First-principles data

[r2SCAN+rVV10] (101) Ti₄CoPd surface [P4/mmm], 11.4 Å slab: DOS within ~0.2 eV of E_F = 0.820 states/eV per atom, spin polarization around the Fermi energy = 10.50 %, largest local magnetic moment (spin contribution) = 1.234 Bohr magnetons
[r2SCAN] Cs₃K₂AgSb₂ [R3̄m]: calculated width of the largest electronic gap close to E_F = 1.519 eV, calculated HOMO-LUMO gap = 1.519 eV